DFT results

Compound; Space group; Case; Theory; Remark; Result
GaAlO3; Cc; (010) surface, 5.6 Å film; DFT (r2SCAN); -; IP 7.35 eV
monoclinic ordered SnS1.5Se0.5; C2/m, No. 12; two-dimensional (2D) nanosheet, 2 ML; TPSS; -; IP 6.23 eV
rhombohedral Al5 Ti2; R-3m, No. 166; neutral O interstitial (O_i), titanium-rich, 28 atoms/cell; DFT-PBEsol; -; defect formation energy -5.70 eV
ordered GaSe0.5S0.5; -; two-dimensional (2D) nanosheet; SCAN; doubtful: it includes the strain energy of another functional's geometry; enthalpy of mixing from the two-dimensional end members GaSe and GaS of the same structure type 2.429 meV/atom
cubic Al1 Mo1 Ti2; Fm-3m, No. 225; neutral Mo-on-Ti antisite (MoTi), 32-atom supercell, elemental reference states; DFT-PBE; doubtful: it includes the strain energy of another functional's geometry; defect formation energy 0.38 eV
monoclinic O6 Ru1 Sr2 Zr1; C2/m, No. 12; -; DFT (LDA); doubtful; E_form -3.04 eV atom⁻¹
YOI; P4/nmm; sheet, 3 layers; DFT (LDA); -; CBM depth below vacuum 3.06 eV
Mg4CdZnO6; P-3m1; neutral Zn-on-Cd antisite, 48-atom cell, from the pure elements; DFT-PBE; doubtful: it includes the strain energy of another functional's geometry; defect formation energy -0.78 eV